First-principles data

NV⁻ in 3C-SiC with side C+C at (+2, +0.6, 0)% strain by VASP (HSE06) → D 1732 MHz, zero-field splitting parameter E 800 MHz, isotropic ¹³C hyperfine coupling constant A_iso at C1 57.2 MHz
ZnTe doped to 10^20.47 cm⁻³ with arsenic, grown at 1000 °C in 10^0 bar of hydrogen with the anion chemical potential a fraction 0.22 of the way from the anion-poor to the anion-rich limit, and subsequently annealed at 450 °C by our DFT code (r2SCAN) → log10 p (cm^-3) 20.47, base-10 logarithm of the equilibrium solubility in cm⁻³ 20.49, supersaturation Δμ -0.0111 eV
CaRhSi3 (space group I4mm) by DFT (r2SCAN) → density ρ 4.41 g/cm³, decomposition energy ΔEd (compound minus competing phases) 11 meV/atom, atomization energy per atom 4.95 eV atom⁻¹, DOS at the Fermi level 0.37 per eV per atom
ClRbSnTe (space group Pmn21) by hybrid DFT (HSE06) → atomic volume 36.0 Å^3/atom
recoiling indium atom in −0.5%-strained InAs by PBEsol with the dimer method → return barrier 0.479 eV
Ge: germanium with 1 F and 1 Ge added, in charge state +1, structure 61c61d by DFT (r2SCAN) → energy change from the start -0.47 eV
MgTiF6 (space group R-3) by DFT (r2SCAN) → formation energy -3.77 eV atom⁻¹
750 °C-grown Ge with 10^20.5/cm³ Ga doping by VASP (PBEsol) (remark: in holes, at the solubility limit) → log10 of the doping limit per cubic centimeter 20.87
BiCl3 (bismuth chloride) (space group Pnma), Pb at the Bi position by r2SCAN+rVV10, against HSE06's band edges → deepest defect level measured from the nearest band edge 1.04 eV, acceptor ionization energy of the dopant 1.04 eV
AcSb (space group Fm-3m) by DFT (PBE) → formation energy -1.23 eV atom⁻¹
MgNiCu (space group Imma) by DFT (r2SCAN) → formation energy -0.13 eV atom⁻¹
Al2Ge2Y(10-12) surface (space group P-3m1) by DFT (PBE) → specific surface energy 0.69 J/m^2